r2SCAN on r2SCAN+rVV10 geometries predicts that intact adsorbed AlMe3 on amorphous HfO2 with a surface OH density of 6.7 nm⁻² (coverage 0.84 per nm²) (remark: one small patch, and a learned potential made the glass; a bond of the surface opens) has a ΔE_vac (adsorbate-covered minus adsorbate-free surface) of 0.56 eV.
r2SCAN+rVV10 predicts that the etch step *RuO2 + *F → RuO2F(g) (the Ru is an adatom, and takes F from the terrace) on Ru(0001) with 4.0×10¹⁴ F/cm² on its terrace (1.01 nm² cell) (remark: not checked against measurements; a lower path may exist; a structure isn't fully relaxed; the products lie above the transition state; the saddle covers only part of the step) has an activation energy referenced to the starting configuration of the path of 0.29 eV.